DFT results

| crystal | space group | case | functional | remark | result | expt. |
|---|---|---|---|---|---|---|
| monoclinic CuCdZnAlTe<sub>4</sub> | Pc, monoclinic | - | an optimally tuned hybrid with spin-orbit coupling | - | calculated band gap 2.2 eV | - |
| ScNbSn | I4/mmm | - | r²SCAN | - | density 6.58 g/cm³; energy above competing phases 42 meV/atom; cohesive energy 5.05 eV/atom; states at Fermi level 1.02 per eV per atom | - |
| Zr8Re | R-3 | (10-10) surface | r²SCAN | - | work function 4.1 eV | - |
| monoclinic InGa<sub>5</sub>S<sub>8</sub> | Cc, monoclinic | temperature: 300 | r2SCAN+rVV10 | - | lattice thermal conductivity along c at 300 K by the Boltzmann equation in r2SCAN 0.72 W/(m K) | - |
| monoclinic LaSbTe | P2<sub>1</sub>/m, monoclinic | - | HSE06 with spin-orbit coupling | - | band gap by HSE06 with spin-orbit coupling 0.00 eV; topological band gap by HSE06 0.00 eV | - |
| LiNbO2 | P63/mmc | - | r2SCAN with the gap of HSE06, with independent particles | - | film's extinction coefficient k at 365 nm 0.77; film's refractive index n at 365 nm 3.39 | - |
| Ti4ZnB6 | Cmmm | - | PBEsol with the coupling to phonons | - | Sommerfeld coefficient γ 7.11 mJ/(mol K²) | - |
| monoclinic LiAl<sub>2</sub>F<sub>7</sub> | C2/c, monoclinic | - | r²SCAN | - | density 3.25 g/cm³; energy above competing phases 21 meV/atom; cohesive energy 5.21 eV/atom | - |
| rhombohedral KTmS<sub>2</sub> | R-3m, rhombohedral | - | HSE | 4f levels left out | calculated least direct gap 4.15 eV | - |
| tetragonal thulium disulfide (TmS<sub>2</sub>) | P4/nmm, tetragonal | - | r2SCAN+rVV10 | - | shear modulus 52 GPa; Young's modulus 135 GPa | - |
| monoclinic Ag<sub>4</sub>Mn<sub>3</sub>PdO<sub>6</sub> | C2/m, monoclinic | - | r²SCAN | - | shear modulus 40 GPa; Young's modulus 110 GPa | - |
| triclinic Ta<sub>12</sub>C<sub>7</sub>N | P1, triclinic | - | r2SCAN, from the Fermi surface | - | mean plasma frequency 3.11 eV | - |
| tetragonal Tl<sub>2</sub>In<sub>4</sub>GeSe<sub>8</sub> | P4, tetragonal | - | r2SCAN+rVV10 | - | formation energy -0.5 eV per atom | - |
| orthorhombic Li<sub>2</sub>CdGa<sub>2</sub>O<sub>5</sub> | C222, orthorhombic | - | G₀W₀@r2SCAN | - | electrons' onset of fast impact ionisation by G0W0 10.9 eV; holes' onset of fast impact ionisation by G0W0 12.2 eV; lifetime of electrons 15 eV above the conduction bottom by G0W0 2.93 fs; calculated band gap by G0W0, as the ionisation rates use it 3.92 eV | - |
| BeAlPTe | R3m | carriers: electrons | full matrix elements in PBEsol, on HSE06's bands | - | electron mobility from full matrix elements 480 cm²/(V s) | - |
| hexagonal scandium(III) sulfide (Sc<sub>2</sub>S<sub>3</sub>) | P6<sub>3</sub>/m, hexagonal | - | HSE | - | calculated least direct gap 2.02 eV | Sc2S3 (Fddd): band gap = 2.78 eV |